formula & symmetry & method & result \\
\hline
ZrMo$_{2}$C & I4/mmm & r2SCAN & RMS Fermi velocity v$_{F}$,rms 6.33 10⁵ m/s \\
Lu$_{4}$PdGa$_{12}$ & Im$\bar{3}$m & r2SCAN & enthalpy of formation -0.58 eV atom⁻¹ \\